First-principles data

With HSE06, we obtain for a complex of Hf-site Ba and Hf-site W in m-hafnium(IV) oxide (charge -2, spin 1, about C1 symmetry, nucleus: Ba with 8 O at 2.35 to 3.34 Å, part of the defect, 3.38 Å from the atom with the most spin) (remark: the isotropic part lacks core polarization) an isotropic ¹³⁷Ba hyperfine coupling a of 3.11 MHz and an anisotropic ¹³⁷Ba hyperfine parameter b (A∥ = a + 2b) of 0.46 MHz.
With transition-state theory on HSE06-D3(BJ)//r2SCAN+rVV10, we obtain for the reaction B-O-H* + ZrCl4 → B-O-ZrCl3* + HCl (next cycle's ligand exchange; following O-H* + BCl3 → O-BCl2* + HCl and then O-BCl2* + H2O → O-BCl(OH)* + HCl and then O-BCl(OH)* + H2O → O-B(OH)2* + HCl; the grafted B is bonded to one O of the surface) on α-cristobalite SiO2(101) slab with 4.9 single Si–OH groups per square nanometer of surface (1.63 nm² cell) (remark: r2SCAN+rVV10 missed its lab check on barriers; the products lie above the transition state) a log10 of the reaction rate per free site (s⁻¹) from the gas phase at 1 Torr and 300 °C of 4.3, a log10 of the reaction rate per free site (s⁻¹) from the gas phase at 1 Torr and 400 °C of 3.8, a base-10 log of the elementary-step rate constant, in s⁻¹, from the adsorbed initial state at 100 °C of 3.5, a base-10 log of the elementary-step rate constant, in s⁻¹, from the adsorbed initial state at 200 °C of 5.5, a base-10 log of the elementary-step rate constant, in s⁻¹, from the adsorbed initial state at 300 °C of 6.7 and a base-10 log of the elementary-step rate constant, in s⁻¹, from the adsorbed initial state at 400 °C of 7.6.